| Compound | Theory | γ_int [J/m2] |
|---|---|---|
| PdIn/4H-SiC (000-1) stack | r2SCAN | 1.64 |
| WSi2 on 6H-SiC(000-1) | r2SCAN | 2.41 |
| Ti2N on AlGaAs2(001) | r2SCAN | 0.71 |
| Pd5B2/AlN (10-10) stack | r2SCAN | 1.95 |